First-principles data

We ran HSE06 on the (100) face of In2CuAsS2 in I-4m2 (d_slab = 8.1 Å) and found that its electron affinity is 4.47 eV.

We ran vdW-DF3-opt1 on the (110) face of Bi3AgO4Br2 in Amm2 (d_slab = 7.8 Å) and found that its electron affinity is 3.63 eV.

We ran HSE06+D3(BJ) on an ultrathin sheet of Sb3AsS6 in Pmc2_1 (1-layer-thick film) (remark: doubtful) and found that its electron affinity is 4.46 eV.

We ran HSE06 on the (010) face of Sr4SbBr5 in C2/m (d_slab = 9.2 Å) and found that its electron affinity is 2.45 eV.

When the (001) surface of CsTlF2 in C2/m (16.2 Å film) is calculated with PBEsol, the electron affinity is 1.90 eV.

We ran HSE06 on the (100) face of stannite HgCu2SiTe4 (d_slab = 6.1 Å) and found that its electron affinity is 4.12 eV.

We ran PBEsol on a neutral Te-on-S antisite (site 1 of 2) in a sheet of In4S2Se3Te (20-atom cell) (remark: doubtful) and found that its electron affinity is 5.43 eV.

When the (100) face of AlGaSrSe4 in P4/nbm (d_slab = 3.8 Å) is calculated with HSE06, the electron affinity is 3.00 eV.

We ran PBEsol on the (010) face of ordered In0.6Al0.4P0.2Sb0.8 in Cm (d_slab = 4.4 Å) and found that its electron affinity is 3.73 eV.

We ran HSE06 on the (010) surface of Na5InO4 in Pmmn (11.4 Å film) and found that its electron affinity is 1.79 eV.

When the (010) face of ordered Cd0.2Hg0.8Se0.2Te0.8 in Imm2 (d_slab = 4.6 Å) is calculated with HISS, the electron affinity is 3.80 eV.

We ran LDA on the (11-20) face of Rb3OI in P6_3/mmc (d_slab = 11.6 Å) and found that its electron affinity is 1.63 eV.

We ran r2SCAN+D3(BJ) on the (110) face of silver aluminate in I-42d (d_slab = 7.0 Å) and found that its electron affinity is 4.21 eV.

We ran HSE06 on the (100) surface of Zn2SiF8 in C2/m (8.7 Å film) and found that its electron affinity is 3.45 eV.

We ran rSCAN on a sheet of InSe and found that its electron affinity is 4.36 eV.

When the (110) surface of VN in I41md (4.7 Å film) is calculated with HSE06, the electron affinity is 2.74 eV.

We ran TASK on the (100) face of Fr2AsOF5 in I4mm (d_slab = 9.5 Å) and found that its electron affinity is 0.75 eV.

When the (010) face of Bi2Sr2O2Te3 in C2/m (d_slab = 4.2 Å) is calculated with PBEsol, the electron affinity is 3.26 eV.

We ran rVV10 on an ultrathin sheet of Sb2SSeI2 in Pm (3-layer-thick film) (remark: doubtful) and found that its electron affinity is 4.65 eV.

When the (010) face of Al2FeLiO6 in C2/m (d_slab = 4.2 Å) is calculated with r2SCAN (remark: not the ground state), the electron affinity is 5.34 eV.

We ran LDA on the (001) surface of K2SCl6 in C2/m (11.1 Å film) and found that its electron affinity is 4.53 eV.

When the (110) face of Bi3CuO6 in P2/m (d_slab = 6.3 Å) is calculated with vdW-DF3-opt2, the electron affinity is 4.55 eV.

When the (001) face of TiHf2O6 in P4_2/mnm (d_slab = 14.0 Å) is calculated with PBEsol, the electron affinity is 2.14 eV.

We ran TM on the (010) surface of CdSn5Se6 in C2/m (18.8 Å film) and found that its electron affinity is 4.33 eV.

We ran r2SCAN on the (001) face of HgKSe in C2/m (d_slab = 14.5 Å) and found that its electron affinity is 2.37 eV.

We ran LDA on the (11-20) face of Ga2In2BAs5 in R3m (d_slab = 4.0 Å) and found that its electron affinity is 3.86 eV.

We ran r2SCAN on the (010) face of ScYN2 in C2/m (d_slab = 5.0 Å) and found that its electron affinity is 2.79 eV.

We ran PBEsol on the (010) face of GaCrAg2F8 in Cmmm (d_slab = 11.4 Å) and found that its electron affinity is 4.72 eV.

When the (11-20) face of GaRbSbH in P3m1 (d_slab = 4.4 Å) is calculated with LDA, the electron affinity is 2.51 eV.

We ran PBEsol on the (100) face of RaLi2SiS4 in I-42m (d_slab = 13.2 Å) and found that its electron affinity is 3.24 eV.

We ran PBEsol on the (010) face of AgCsS3 in C2/c (d_slab = 12.9 Å) and found that its electron affinity is 3.52 eV.

We ran r2SCAN on the (100) face of RuSrSb2 in P4/nmm (d_slab = 4.4 Å) and found that its electron affinity is 4.03 eV.